Formula  Symmetry  System  Method  Remark  Result
Ta2Si  I4/mcm  -  DFT-PBEsol  -  average DOS within approximately ±0.2 eV of the Fermi level 0.553 states/eV per atom
D019 Ir3W  -  -  rev-vdW-DF2  doubtful  average DOS within approximately ±0.2 eV of the Fermi level 0.614 states/eV per atom
Cu3Au-type Zn3Ti(111) surface  -  t_film = 8.9 Å  DFT-PBEsol  -  average DOS within approximately ±0.2 eV of the Fermi level 0.806 states/eV per atom
InCuAuCo(110) surface  F-43m  t_film = 6.4 Å  PW91  -  average DOS within approximately ±0.2 eV of the Fermi level 0.842 states/eV per atom
TaWSi4  Cmmm  (010) surface, 12.0 Å film  optB86b-vdW  -  average DOS within approximately ±0.2 eV of the Fermi level 0.427 states/eV per atom
FeTi2P2Cl2  Cm  -  DFT-PBE  doubtful  average DOS within approximately ±0.2 eV of the Fermi level 0.696 states/eV per atom
hcp Cs  -  -  DFT-PBE  -  average DOS within approximately ±0.2 eV of the Fermi level 1.251 states/eV per atom; average electron speed at the Fermi level 4.950 10⁵ m/s
Al3Co(110) surface  P4/mmm  t_film = 5.8 Å  DFT-PBE  doubtful  average DOS within approximately ±0.2 eV of the Fermi level 0.781 states/eV per atom
Nb2WMo  Cmmm  -  DFT-r2SCAN  -  average DOS within approximately ±0.2 eV of the Fermi level 0.597 states/eV per atom; average electron speed at the Fermi level 7.042 10⁵ m/s
Ni2CoSi6(100) surface  I4/mmm  t_film = 3.8 Å  DFT-PBE  -  average DOS within approximately ±0.2 eV of the Fermi level 0.444 states/eV per atom
marcasite LiO2  Pnnm  -  DFT-PBEsol  -  average DOS within approximately ±0.2 eV of the Fermi level 0.619 states/eV per atom
AlGa3SrBa(11-20) surface  P3m1  t_film = 8.8 Å  DFT (LDA)  -  average DOS within approximately ±0.2 eV of the Fermi level 0.793 states/eV per atom
Sn2CuPt  Pnnm  -  DFT-PBEsol  -  average DOS within approximately ±0.2 eV of the Fermi level 0.373 states/eV per atom
B2 AuMg(110) surface  -  t_film = 14.0 Å  DFT-PBE  -  average DOS within approximately ±0.2 eV of the Fermi level 0.302 states/eV per atom
MoZrHf2C4(010) surface  C2/m  t_film = 4.9 Å  DFT-PBE  -  average DOS within approximately ±0.2 eV of the Fermi level 0.472 states/eV per atom
CoLaSi(100) surface  P4/nmm  t_film = 8.1 Å  vdW-DF-C09  -  average DOS within approximately ±0.2 eV of the Fermi level 0.604 states/eV per atom; largest on-site spin moment 0.001 Bohr magnetons
KCo2SbAs  I4mm  (100) surface, 5.7 Å film  DFT-PBEsol  -  average DOS within approximately ±0.2 eV of the Fermi level 1.083 states/eV per atom
C40 NbSi2(0001) surface  -  t_film = 8.8 Å  RPBE  -  average DOS within approximately ±0.2 eV of the Fermi level 0.787 states/eV per atom
δ-WN(11-20) surface  P-6m2  t_film = 8.6 Å  DFT-PBE  -  average DOS within approximately ±0.2 eV of the Fermi level 0.520 states/eV per atom
LiC6(10-10) surface  P6/mmm  t_film = 14.9 Å  PBE+D3  -  average DOS within approximately ±0.2 eV of the Fermi level 0.248 states/eV per atom
Sn8AuPt(100) surface  C222  t_film = 6.4 Å  DFT-PBEsol  doubtful: the cells may differ in a second way, such as a distortion that only some of them made, so their differences needn't come from the stated change  average DOS within approximately ±0.2 eV of the Fermi level 0.346 states/eV per atom
YB6  Pm-3m  -  DFT-PBEsol  -  average DOS within approximately ±0.2 eV of the Fermi level 0.116 states/eV per atom
GaInPt(110) surface  F-43m  t_film = 8.7 Å  DFT-PBEsol  -  average DOS within approximately ±0.2 eV of the Fermi level 0.397 states/eV per atom
NiB(001) surface  Cmcm  t_film = 7.4 Å  DFT-PBEsol  -  average DOS within approximately ±0.2 eV of the Fermi level 0.330 states/eV per atom